r2SCAN+U gives RaGdMn2O5 [P4/mmm] a C_abs/V of a small sphere in water (400–700 nm) of 2.4 μm²/μm³ and a C_abs/V of a small sphere in water (700–1350 nm) of 18 μm²/μm³.
DFT-r2SCAN gives Nb₂WMn [P4/mmm] a C_abs/V of a small sphere in water (400–700 nm) of 11 μm²/μm³ and a C_abs/V of a small sphere in water (700–1350 nm) of 3.3 μm²/μm³.
DFT-r2SCAN predicts that LaMg₄Cu₂ [Cmmm] has a C_abs/V of a small sphere in water (400–700 nm) of 20 μm²/μm³ and a C_abs/V of a small sphere in water (700–1350 nm) of 3.7 μm²/μm³.
DFT-r2SCAN predicts that NbAu₂ [P6/mmm] has a C_abs/V of a small sphere in water (400–700 nm) of 13 μm²/μm³ and a C_abs/V of a small sphere in water (700–1350 nm) of 2.7 μm²/μm³.
DFT-r2SCAN gives YRh₂Ga₃ [P6/mmm] a C_abs/V of a small sphere in water (400–700 nm) of 21 μm²/μm³ and a C_abs/V of a small sphere in water (700–1350 nm) of 6.9 μm²/μm³.
DFT-r2SCAN gives YFeSb₂ [P4/nmm] a C_abs/V of a small sphere in water (400–700 nm) of 15 μm²/μm³ and a C_abs/V of a small sphere in water (700–1350 nm) of 5.8 μm²/μm³.
DFT-r2SCAN gives Sr₂La₃Si₇ [P6̄2m] a C_abs/V of a small sphere in water (400–700 nm) of 16 μm²/μm³ and a C_abs/V of a small sphere in water (700–1350 nm) of 6.0 μm²/μm³.
DFT-r2SCAN predicts that YGa₂Al₂ [I4/mmm] has a C_abs/V of a small sphere in water (400–700 nm) of 12 μm²/μm³ and a C_abs/V of a small sphere in water (700–1350 nm) of 4.1 μm²/μm³.
DFT-r2SCAN gives Ca₂CuAg [Amm2] a C_abs/V of a small sphere in water (400–700 nm) of 40 μm²/μm³ and a C_abs/V of a small sphere in water (700–1350 nm) of 6.1 μm²/μm³.
DFT-r2SCAN gives MgPd₅Au₆ [Immm] a C_abs/V of a small sphere in water (400–700 nm) of 20 μm²/μm³ and a C_abs/V of a small sphere in water (700–1350 nm) of 5.6 μm²/μm³.
r2SCAN+rVV10 gives CuGeTe₄ [C2/m] a C_abs/V of a small sphere in water (400–700 nm) of 18 μm²/μm³ and a C_abs/V of a small sphere in water (700–1350 nm) of 1.8 μm²/μm³.
DFT-r2SCAN predicts that Y₂ScAg₃ [P4/mmm] has a C_abs/V of a small sphere in water (400–700 nm) of 32 μm²/μm³ and a C_abs/V of a small sphere in water (700–1350 nm) of 8.1 μm²/μm³.
DFT-r2SCAN predicts that Pd7Cu2Zn2 [C2/m] has a C_abs/V of a small sphere in water (400–700 nm) of 16 μm²/μm³ and a C_abs/V of a small sphere in water (700–1350 nm) of 4.7 μm²/μm³.
DFT-r2SCAN gives antiperovskite Ni₃CdN a C_abs/V of a small sphere in water (400–700 nm) of 16 μm²/μm³ and a C_abs/V of a small sphere in water (700–1350 nm) of 9.9 μm²/μm³.
DFT-r2SCAN gives Ca2Cu6P5 [I4/mmm] a C_abs/V of a small sphere in water (400–700 nm) of 10 μm²/μm³ and a C_abs/V of a small sphere in water (700–1350 nm) of 8.0 μm²/μm³.
DFT-r2SCAN gives La₂Rh₂Ge [C2/c] a C_abs/V of a small sphere in water (400–700 nm) of 13 μm²/μm³ and a C_abs/V of a small sphere in water (700–1350 nm) of 4.8 μm²/μm³.